{"compound": "NbNi3Se4", "space_group": "P-43m", "system": "Pt substituting for Ni, 1 in 12", "method": "vdW-DF2", "remark": "doubtful: the moment doesn't fit the electron count, so bands are partly filled on this k-mesh", "total magnetization of the cell [Bohr magnetons]": 5.885, "maximum site-projected spin moment [Bohr magnetons]": 0.473}
{"compound": "In₃AlAs₄", "space_group": "R3m", "system": "neutral arsenic interstitial, supercell of 48 atoms", "method": "DFT (PBEsol)", "remark": "doubtful: it relaxed to a cell whose proportions differ from the given one's by over 8%", "total magnetization of the cell [Bohr magnetons]": 0.363, "maximum site-projected spin moment [Bohr magnetons]": 0.049}